DFT results

At the r²SCAN+rVV10 level, Tl₂Cu₂GeTe₄ (Fmm2, #42) shows an interband ε2 (0.5 eV) of 2.4, an interband ε2 (0.75 eV) of 5.9, an interband ε2 (1 eV) of 8.5, an interband ε2 (1.25 eV) of 12, an interband ε2 (1.5 eV) of 12 and an interband ε2 (2 eV) of 13.
According to r2SCAN, Zr2IrGe2 (C2/m) has an interband ε2 (3 eV) of 17 and an interband ε2 (5 eV) of 12.
According to r2SCAN, ZrAl (Pbcm, #57) has an interband ε2 (3 eV) of 13 and an interband ε2 (5 eV) of 9.4.
According to r2SCAN, Mg₃CoAl₃Ge₂ (P6̄2m, #189) has an interband ε2 (3 eV) of 29 and an interband ε2 (5 eV) of 7.1.
According to r2SCAN, Pt₃Ge₂ (Cmcm, #63) has an interband ε2 (3 eV) of 14 and an interband ε2 (5 eV) of 9.3.
According to r2SCAN, Cu₇P (Fm3̄m, #225) has an interband ε2 (3 eV) of 7.9 and an interband ε2 (5 eV) of 6.2.
According to r2SCAN, Co3RuIr4 (P4/mmm) has an interband ε2 (0.5 eV) of 170, an interband ε2 (0.75 eV) of 113, an interband ε2 (1 eV) of 81, an interband ε2 (1.25 eV) of 66, an interband ε2 (1.5 eV) of 53 and an interband ε2 (2 eV) of 39.
According to r2SCAN, Li₂Y₂Ge₃ (Cmcm, #63) has an interband ε2 (3 eV) of 15 and an interband ε2 (5 eV) of 9.4.
According to r2SCAN, SrAg₅Sn₂ (Immm, #71) has an interband ε2 (3 eV) of 7.8 and an interband ε2 (5 eV) of 5.3.
At the r2SCAN level, Ca₂NiIr₃As₄ (P4̄m2, #115) shows an interband ε2 (3 eV) of 7.8 and an interband ε2 (5 eV) of 6.8.
At the r2SCAN level, Ti5In (P-62m) shows an interband ε2 (3 eV) of 15 and an interband ε2 (5 eV) of 5.4.
According to r2SCAN, Sr2Ag3Sn (Pmc21) has an interband ε2 (0.5 eV) of 32, an interband ε2 (0.75 eV) of 37, an interband ε2 (1 eV) of 28, an interband ε2 (1.25 eV) of 23, an interband ε2 (1.5 eV) of 23 and an interband ε2 (2 eV) of 18.
According to r2SCAN, Ti₃VC₄ (I4/mmm, #139) has an interband ε2 (3 eV) of 19 and an interband ε2 (5 eV) of 11.
According to r2SCAN, BaSrZn2Ge2 (P-3m1) has an interband ε2 (3 eV) of 11 and an interband ε2 (5 eV) of 7.2.
According to r2SCAN, Y₂Ag₆Al (P3̄m1, #164) has an interband ε2 (0.5 eV) of 123, an interband ε2 (0.75 eV) of 63, an interband ε2 (1 eV) of 55, an interband ε2 (1.25 eV) of 33, an interband ε2 (1.5 eV) of 24 and an interband ε2 (2 eV) of 9.7.
At the r2SCAN level, ScNiPtSn (F4̄3m, #216) shows an interband ε2 (3 eV) of 11 and an interband ε2 (5 eV) of 11.
According to r2SCAN, La₄Ir₂Ag₅ (P2/m, #10) has an interband ε2 (0.5 eV) of 80, an interband ε2 (0.75 eV) of 49, an interband ε2 (1 eV) of 35, an interband ε2 (1.25 eV) of 27, an interband ε2 (1.5 eV) of 22 and an interband ε2 (2 eV) of 16.
At the r2SCAN level, Ca₂PdAg (Fm3̄m, #225) shows an interband ε2 (0.5 eV) of 11, an interband ε2 (0.75 eV) of 13, an interband ε2 (1 eV) of 17, an interband ε2 (1.25 eV) of 33, an interband ε2 (1.5 eV) of 21 and an interband ε2 (2 eV) of 6.2.
According to r2SCAN, LiYPb₂ (P4/mmm, #123) has an interband ε2 (0.5 eV) of 90, an interband ε2 (0.75 eV) of 48, an interband ε2 (1 eV) of 31, an interband ε2 (1.25 eV) of 28, an interband ε2 (1.5 eV) of 20 and an interband ε2 (2 eV) of 13.
At the r2SCAN level, LaMg₁₀Ag₂ (Fmmm, #69) shows an interband ε2 (3 eV) of 9.2 and an interband ε2 (5 eV) of 1.9.
At the r2SCAN level, Y₂Ag₂Al₃ (Cmcm, #63) shows an interband ε2 (0.5 eV) of 80, an interband ε2 (0.75 eV) of 41, an interband ε2 (1 eV) of 22, an interband ε2 (1.25 eV) of 19, an interband ε2 (1.5 eV) of 19 and an interband ε2 (2 eV) of 17.
According to r2SCAN, ScRhSb (Pnma, #62) has an interband ε2 (0.5 eV) of 34, an interband ε2 (0.75 eV) of 19, an interband ε2 (1 eV) of 23, an interband ε2 (1.25 eV) of 19, an interband ε2 (1.5 eV) of 15 and an interband ε2 (2 eV) of 14.
At the r2SCAN level, CaAu₂GaAl (P4/nmm, #129) shows an interband ε2 (0.5 eV) of 101, an interband ε2 (0.75 eV) of 60, an interband ε2 (1 eV) of 34, an interband ε2 (1.25 eV) of 21, an interband ε2 (1.5 eV) of 15 and an interband ε2 (2 eV) of 14.
At the r2SCAN level, Rh₄Ir₅ (I4/mmm, #139) shows an interband ε2 (3 eV) of 16 and an interband ε2 (5 eV) of 4.1.
At the r2SCAN level, Nb₂Ru₅Si (Pbam, #55) shows an interband ε2 (0.5 eV) of 64, an interband ε2 (0.75 eV) of 44, an interband ε2 (1 eV) of 34, an interband ε2 (1.25 eV) of 33, an interband ε2 (1.5 eV) of 29 and an interband ε2 (2 eV) of 28.
At the r2SCAN level, Ca₃Ni₂Ge₄ (C2/m, #12) shows an interband ε2 (0.5 eV) of 42, an interband ε2 (0.75 eV) of 24, an interband ε2 (1 eV) of 21, an interband ε2 (1.25 eV) of 22, an interband ε2 (1.5 eV) of 20 and an interband ε2 (2 eV) of 13.
According to r2SCAN, LaYRh (P2₁/c, #14) has an interband ε2 (3 eV) of 12 and an interband ε2 (5 eV) of 6.0.
At the r2SCAN level, Ag₅Se₂F₂ (C2/m, #12) shows an interband ε2 (3 eV) of 6.0 and an interband ε2 (5 eV) of 5.7.
At the r2SCAN level, YTi₂Co₃ (P4/mmm, #123) shows an interband ε2 (3 eV) of 22 and an interband ε2 (5 eV) of 8.7.
According to r2SCAN, Zr₂Ni₃PtSi₄ (P4̄m2, #115) has an interband ε2 (0.5 eV) of 36, an interband ε2 (0.75 eV) of 28, an interband ε2 (1 eV) of 24, an interband ε2 (1.25 eV) of 22, an interband ε2 (1.5 eV) of 19 and an interband ε2 (2 eV) of 20.
According to r2SCAN, Zr₂VAgN (P4/mmm, #123) has an interband ε2 (3 eV) of 11 and an interband ε2 (5 eV) of 7.3.
According to r2SCAN, Ca₂Ni₃Ge (R3̄m, #166) has an interband ε2 (0.5 eV) of 88, an interband ε2 (0.75 eV) of 72, an interband ε2 (1 eV) of 32, an interband ε2 (1.25 eV) of 27, an interband ε2 (1.5 eV) of 19 and an interband ε2 (2 eV) of 9.5.